Q: What does r²SCAN give for the vanadium cadmium carbide V5CdC2 [Immm]?
A: The D_calc is 6.807 g cm⁻³, the average nearest-neighbour interatomic distance is 2.171 Å, the lattice parameter along the a axis is 3.117 Å, the unit-cell edge length b is 5.518 Å, the c-axis lattice parameter is 11.10 Å and the mean Cd-site bond distance (CN = 12) is 2.819 Å.

Q: What does PBEsol give for NbSiC2 [R3m] (on the lattice of TiSiC2)?
A: The near-Fermi-level density of states (DOS, window half-width ≈ 0.2 eV) is 0.425 states/eV per atom and the average Fermi velocity is 3.573 10⁵ m/s.

Task: estimate the r²SCAN result for MgHF [Pmn21].
Answer: lattice parameter along the a axis 3.014 Å, unit-cell edge length b 4.563 Å, c-axis lattice parameter 4.548 Å, D_calc 2.352 g cm⁻³ and average nearest-neighbour interatomic distance 1.949 Å

Q: What does r2SCAN-L give for FeB-type manganese monoboride [Pnma] (biaxial ε∥ = -0.75%, (010) plane)?
A: The near-Fermi-level density of states (DOS, window half-width ≈ 0.2 eV) is 0.381 states/eV per atom, the spin polarisation near the Fermi level is 26.56 % and the highest spin magnetic moment among all atomic sites is 2.089 Bohr magnetons.

Task: estimate the PET-OMAD-S (machine-learned potential) result for In6AlSb7 [R3m] (-1% uniaxial strain along [0001]).
Answer: energy difference ΔE with respect to the unstrained lattice 0.801 meV atom⁻¹ and tension-positive uniaxial stress -0.726 GPa

Task: estimate the QSGW result for Cl (elemental chlorine) [Cmce].
Answer: calculated Eg (direct) 7.574 eV

Q: What does r2SCANh give for Rb2VSeCl5 [I4mm]?
A: The threshold energy for strong absorption (10 per micrometer) is 2.432 eV, the reflectance at 589 nm is 19.66 %, the refractive index at a wavelength of 589 nm is 2.593, the k (589 nm) is 0.027, the refractive index at a wavelength of 193 nm is 1.879 and the k (193 nm) is 0.791.

Task: estimate the r²SCAN result for CuInTe2 (copper indium ditelluride) [Pmn21].
Answer: elastic Debye temperature θD 194.3 K
When CuInTe2 (chalcopyrite, I-42d) is measured, the Debye temperature is 195 K (calorimetric, 0 K value, low-temperature specific heat).

Q: What does PET-OMat-S (machine-learned potential) give for Ba3GeS4 [P4/mmm]?
A: The ΔEf is -1.51 eV/atom.

Task: estimate the r²SCAN result for the gallium tin oxide GaSnO3 [P-31m].
Answer: V/N 14.8 A^3/atom

Q: What does PBEsol give for BeMg3S2Se2 [R3m]?
A: The D_calc is 2.870 g cm⁻³, the average nearest-neighbour interatomic distance is 2.355 Å, the lattice parameter along the a axis is 3.942 Å, the c-axis lattice parameter is 39.20 Å and the mean Mg-site bond distance (CN = 4) is 2.472 Å.

Task: estimate the OFR2 result for Pt2CoAl3 intermetallic [P4/mmm].
Answer: near-Fermi-level density of states (DOS, window half-width ≈ 0.2 eV) 0.520 states/eV per atom

Q: What does LDA give for SnCd2STe2 [P-3m1]?
A: The near-Fermi-level density of states (DOS, window half-width ≈ 0.2 eV) is 0.169 states/eV per atom.

Task: estimate the HSE06 result for Ca2RuO4 (dicalcium ruthenate) [I4/mmm].
Answer: near-Fermi-level density of states (DOS, window half-width ≈ 0.2 eV) 0.226 states/eV per atom

Task: estimate the BEEF-vdW result for Zr2Ru3NiSi2Ge [Amm2].
Answer: near-Fermi-level density of states (DOS, window half-width ≈ 0.2 eV) 0.668 states/eV per atom

Q: What does PBEsol give for Ag2InBi3 [Amm2] (+0.5% biaxial strain in the (001) plane)?
A: The V/N is 25.6 A^3/atom.